Simulation summary

* α-quartz silica (P3221), V(O)–Sn(Si), N↑ − N↓ equivalent to 0 μB at q = +2 and 1 μB at q = +1: HISS (remark: it has rearranged away from the named sites; one charge is never the lowest (negative U); an unsure charge correction; such values missed their lab check) Franck–Condon relaxation energy in charge state +2 after a vertical transition from charge state +1 2.17 eV, Franck–Condon relaxation energy in charge state +1 after a vertical transition from charge state +2 3.27 eV